## intermetallic Hf$_{2}$NbPd$_{9}$ [P4/mmm]
OFR2 results
density of states within about 0.4 eV of the Fermi level: 0.760 states/eV per atom